DFT results

* CpH on Mo(321): rev-vdW-DF2 (remark: this method missed its lab check on binding energies) adsorption free energy in the harmonic approximation at 200 °C and 10 Pa -1.31 eV, adsorption free energy in the harmonic approximation at 300 °C and 10 Pa -1.04 eV, adsorption free energy in the harmonic approximation at 400 °C and 10 Pa -0.77 eV
* H2O on Si-terminated tetragonal MoSi2(112): optB88-vdW//rev-vdW-DF2 (remark: the same calculation in rev-vdW-DF2 missed its lab check on binding energies) adsorption free energy in the harmonic approximation at 200 °C and 10 Pa 0.66 eV, adsorption free energy in the harmonic approximation at 300 °C and 10 Pa 0.87 eV, adsorption free energy in the harmonic approximation at 400 °C and 10 Pa 1.08 eV
* Ru(0001) with adsorbed HCOOH: optB88-vdW//rev-vdW-DF2 (remark: the same calculation in rev-vdW-DF2 missed its lab check on binding energies) adsorption free energy in the harmonic approximation at 200 °C and 10 Pa 0.34 eV, adsorption free energy in the harmonic approximation at 300 °C and 10 Pa 0.59 eV, adsorption free energy in the harmonic approximation at 400 °C and 10 Pa 0.83 eV